Formula & Symmetry & Method & Result \\
\hline
triclinic C$_{13}$H$_{13}$FO$_4$S & P$\bar{1}$, no. 2 & r2SCAN+rVV10 & mean Bader charge (C) 0.24 e; mean Bader charge (H) 0.08 e; mean Bader charge (O) -1.22 e; mean Bader charge (S) 1.38 e; mean Bader charge (F) -0.69 e \\
LaNiCuGa2 & P4/nmm & r²SCAN & interband ε2 (3 eV) 8.5; interband ε2 (5 eV) 7.5 \\
monoclinic C$_{10}$H$_{14}$FN$_5$O$_5$ & P2$_1$, no. 4 & r2SCAN+rVV10 & electrons per atom (filled shells, N 2p) 3.5; band centre from the valence band top (filled shells, N 2p) -4.95 eV; electrons per atom (filled shells, F 2p) 5.3; band centre from the valence band top (filled shells, F 2p) -5.64 eV \\
cubic RuMnTi$_2$ & Fm$\bar{3}$m, no. 225 & r²SCAN & magnetic moment 0.16 μB per atom \\
monoclinic TaAsO$_4$ & C2/m, no. 12 & r2SCAN+rVV10 & electron mass within layers 2.3 m_e; electron density of states mass 7.5 m_e; effective density of conduction states at 300 K 5.1e+20 per cm³; distance to the next conduction band 0.00 eV; hole mass 2.0 m_e; hole mass within layers 2.7 m_e \\
orthorhombic Sn$_2$In$_3$Mg$_3$ & Pmmm, no. 47 & r²SCAN & elastic constant (C44) 11.0 GPa; elastic constant (C55) 0.5 GPa; elastic constant (C66) 12.5 GPa \\
VRhPd2 & Pmmn & r²SCAN & nearest neighbours (V–Rh) 2.59 Å; nearest neighbours (Pd–Pd) 2.67 Å \\
monoclinic HfScCa$_2$P$_4$ & P2/m, no. 10 & r²SCAN & interband ε2 (0.5 eV) 18; interband ε2 (0.75 eV) 15; interband ε2 (1 eV) 6.8; interband ε2 (1.25 eV) 10; interband ε2 (1.5 eV) 12; interband ε2 (2 eV) 9.7 \\
tetragonal Zn$_4$ScLa$_3$ & P4/mmm, no. 123 & r²SCAN & volume 24.2 Å³ per atom \\
tetragonal ZnSr$_4$ & I4/m, no. 87 & r²SCAN & bulk modulus 15 GPa \\
monoclinic NiCoZr$_4$P$_2$ & Pm, no. 6 & r²SCAN & field gradient Vzz (Co) -1.49 ×10²¹ V/m²; field gradient's asymmetry (Co) 0.79; quadrupole coupling size (Co) 15.2 MHz; highest NQR line (Co) 3.04 MHz; field gradient Vzz (Ni) 1.83 ×10²¹ V/m²; field gradient's asymmetry (Ni) 0.63 \\
tetragonal Ga$_2$AsS$_4$ & P4/nnc, no. 126 & r²SCAN & quadrupole coupling size (S) 11.2 MHz; highest NQR line (S) 5.69 MHz \\